First-principles data

Q: What does DFT (r2SCAN) give for Zn3RuY2 (space group #166)?
A: The DOS(EF) is 0.53 per eV per atom.

Q: What does r2SCAN+U give for HfMnSb2O8 (space group #65)?
A: The nearest-neighbour Sb–O distance is 1.95 angstrom, the nearest-neighbour Hf–O distance is 2.05 angstrom and the nearest-neighbour Mn–O distance is 2.15 angstrom.

Task: estimate the DFT (r2SCAN) result for Ga2RhMg (space group #63).
Answer: worst-axis ρ0λ 22.4 ×10⁻¹⁶ Ω m²

Task: estimate the DFT (r2SCAN) result for Nb4SiC3 MAX phase.
Answer: absorptive part of the interband relative permittivity at 0.5 eV 67, absorptive part of the interband relative permittivity at 0.75 eV 42, absorptive part of the interband relative permittivity at 1 eV 34, absorptive part of the interband relative permittivity at 1.25 eV 42, absorptive part of the interband relative permittivity at 1.5 eV 33 and absorptive part of the interband relative permittivity at 2 eV 24